- Mg2BN2Br, slab model of the (010) surface, thickness of about 10 Å, with substitution of the outermost B by P: r2SCAN electron affinity (EA) 2.7 eV
- InAl4PSb4 (100) [I-4], slab thickness = 9.6 Å: r2SCAN electron affinity (EA) 4.4 eV
- MgPSe3 [R-3], 2D sheet, 1-layer slab: rVV10 electron affinity (EA) 4.1 eV
- YInSe2 (11-20) [R3m], slab thickness = 8.1 Å: HISS electron affinity (EA) 2.8 eV
- InSbO3 (11-20) [R3m], slab thickness = 8.9 Å: r2SCAN electron affinity (EA) 4.0 eV
- In2PAs (100) [Pca2_1], slab thickness = 3.6 Å: HSE06 electron affinity (EA) 3.4 eV
- lithium metaplumbate, slab model of the (010) surface, thickness ≈ 14 Å: PBEsol electron affinity (EA) 4.4 eV
- Pb2SSe (001) [I4_1/amd], slab thickness = 9.0 Å: HSEsol electron affinity (EA) 3.6 eV